Rb2SeBr2Cl4 [I4/mmm] was studied in HSE, where its calculated VBM–CBM gap equals 2.58 eV.
Within r²SCAN+SOC, ScFe4Sn [F-43m] is found to have an orbital moment μL of Sc for spins parallel to the a axis of -0.004 μ_B, an orbital moment μL of Fe for spins parallel to the a axis of 0.044 μ_B and an orbital moment μL of Sn for spins parallel to the a axis of 0.003 μ_B.
Within r²SCAN, CaAu6Zn2 [P6/mmm] is found to have a reflectance at a wavelength of 450 nm of 63 %, a reflectance at a wavelength of 550 nm of 63 %, a reflectance at a wavelength of 633 nm of 65 % and a reflectance at a wavelength of 650 nm of 65 %.
K2Fe(CO3)(PO4) [P21/m] was studied in r²SCAN+U, where its principal EFG component Vzz at the C site equals 2.86 ×10²¹ V/m², its (Vxx − Vyy)/Vzz at the C site equals 0.44, its principal EFG component Vzz at the P site equals -1.74 ×10²¹ V/m² and its (Vxx − Vyy)/Vzz at the P site equals 0.31.
Mg2Pt4Cu2B [I4/mmm] was studied in r²SCAN, where its ε1 at 633 nm equals 1.3 and its imaginary dielectric function ε2(633 nm) equals 16.
HoRh3Si2 [P6/mmm] was studied in r²SCAN, where its second-order elastic constant C11 equals 332 GPa, its second-order elastic constant C12 equals 88.0 GPa, its second-order elastic constant C13 equals 130 GPa, its second-order elastic constant C33 equals 395 GPa and its second-order elastic constant C44 equals 99.7 GPa.
Within r²SCAN+U+rVV10, Ca3NiCl8 [R-3m] is found to have a me* (DOS) of 6.0 mₑ, an effective density of states in the conduction band at 300 K of 3.7e+20 per cm³, a separation between the lowest conduction band and the next one of the same spin of 0.01 eV, an effective hole mass of 2.9 mₑ, a density of states effective mass of holes of 4.3 mₑ and an effective density of states for holes at T = 300 K of 2.2e+20 per cm³.
Fe2Pt [Fd-3m] was studied in r²SCAN, where its partial DOS of Fe 3d states at EF per eV and Fe atom equals 0.47 and its partial DOS of Pt 5d states at EF per eV and Pt atom equals 0.23.
SiAt4O12 [P-1] was studied in r²SCAN, where its principal EFG component Vzz at the Si site equals -1.24 ×10²¹ V/m² and its (Vxx − Vyy)/Vzz at the Si site equals 0.61.
TlHgIF2 [P21/m] was studied in r²SCAN+rVV10 shifted to the HSE06 gap, where its zero-frequency electronic refractive index equals 2.15, its high-frequency dielectric constant equals 4.61, its index of refraction n for 589 nm light equals 2.30, its long-wavelength birefringence equals 0.272, its birefringence at 589 nm equals 0.359 and its direct absorption onset at α = 1 μm⁻¹ equals 2.61 eV.
TiNi [I4/mmm] was studied in r²SCAN, where its density of states at the Fermi level equals 1.02 per eV per atom.
Tl6IBr5 [C2/m] was studied in r²SCAN+rVV10, where its distance to the convex hull equals 34 meV/atom, its E_coh equals 2.80 eV atom⁻¹, its crystal density equals 6.58 g/cm3 and its formation energy per atom including spin-orbit coupling equals -0.798 eV atom⁻¹.
Sr3InP [C2/m] was studied in r²SCAN+rVV10, where its unscreened Drude plasma energy equals 1.55 eV, its minimum Drude plasma frequency over polarization directions equals 0.49 eV, its lowest plasmon excitation energy equals 10.24 eV, its solar absorptance of an opaque sample equals 60 %, its luminous transmittance T_lum for a 10 nm thin film equals 37 % and its hyperbolic bandwidth equals 0.31 eV.
Within r²SCAN, Pd3Pt3Zn [P63/m] is found to have an abs(CQ) for Zn of 6.59 MHz and a maximum zinc nuclear quadrupole resonance (NQR) frequency of 1.98 MHz.
Within r²SCAN, MoNiIr [Imm2] is found to have an imaginary part of the interband dielectric function at 3 eV of 30 and an imaginary part of the interband dielectric function at 5 eV of 11.
Within HSE, FrRbAu4P2 [I-4m2] is found to have a calculated minimum direct band gap of 1.58 eV, a calculated SOC-corrected band gap of 1.42 eV and a calculated min. direct gap (incl. SOC) of 1.42 eV.
Within r²SCAN, NaCuHfS3 [P21/m] is found to have a volume of 19.9 Å³ per atom.
Ta2PtSe4S2 [C2/m] was studied in r²SCAN+rVV10, where its nearest-neighbour bond length d(Pt–Se) equals 2.45 Å and its nearest-neighbour bond length d(Ta–S) equals 2.49 Å.
Er3Cu4Sn4 [C2/m] was studied in r²SCAN, where its second-order elastic constant C11 equals 170 GPa, its second-order elastic constant C12 equals 45.1 GPa, its second-order elastic constant C13 equals 55.7 GPa, its second-order elastic constant C22 equals 170 GPa, its second-order elastic constant C23 equals 73.3 GPa and its second-order elastic constant C33 equals 151 GPa.
Within r²SCAN, HfFeGe [Pnma] is found to have a plasma frequency ωp of 1.81 eV, a vF,rms of 2.71 ×10⁵ m/s, a resistivity–mean free path product (ρλ) of 45.2 ×10⁻¹⁶ Ω m², a minimum plasma energy ħω_p of 1.75 eV, a highest plasma frequency ωp in any direction of 1.84 eV and a ρ × λ (best axis) of 42.8 ×10⁻¹⁶ Ω m².
Ti2MnCoRh2Ga2 [P-4m2] was studied in r²SCAN, where its imaginary part of the interband dielectric function at 3 eV equals 21 and its imaginary part of the interband dielectric function at 5 eV equals 11.
Hf5Pd9P7 [Amm2] was studied in r²SCAN, where its nearest-neighbour bond length d(Pd–P) equals 2.39 Å and its nearest-neighbour bond length d(Hf–P) equals 2.58 Å.
Within HSE, Ba3Co10O17 [R-3m] is found to have a maximum magnitude of the atomic-sphere moment μ(Co) of 2.59 μ_B and a maximum magnitude of the atomic-sphere moment μ(O) of 0.13 μ_B.
KSr2NpBr8 [P2/m] was studied in r²SCAN+rVV10, where its distance to the convex hull equals 81 meV/atom, its E_coh equals 3.92 eV atom⁻¹, its crystal density equals 4.06 g/cm3 and its formation energy per atom including spin-orbit coupling equals -2.102 eV atom⁻¹.